Computed values

Q: What does HSE06 give for neutral Ag on the Pd site in W-Pd-Ag compound WPd₂Ag (space group P4/mmm) (vs. pure elements, 32 atoms/cell) (remark: doubtful: it includes the strain energy of another functional's geometry)?
A: The defect formation energy is 1.15 eV.

Task: estimate the r2SCAN result for the neutral O interstitial in Cr-Fe-Ir compound CrFe₄Ir (space group F4̄3m) (vs. pure elements, 24 atoms/cell) (remark: doubtful: it includes the strain energy of another functional's geometry).
Answer: defect formation energy -0.50 eV

Task: estimate the vdW-DF-C09 result for a neutral Zn vacancy (6-fold site) in zinc orthotitanate (space group Imma) (vs. pure elements, 28 atoms/cell) (remark: doubtful: it includes the strain energy of another functional's geometry).
Answer: defect formation energy 5.35 eV

Task: estimate the BEEF-vdW result for a neutral P-on-As antisite (site 1 of 3) in InAl5P3As3 (space group P3m1) (36-atom cell, from the pure elements) (remark: doubtful: it includes the strain energy of another functional's geometry).
Answer: defect formation energy -0.38 eV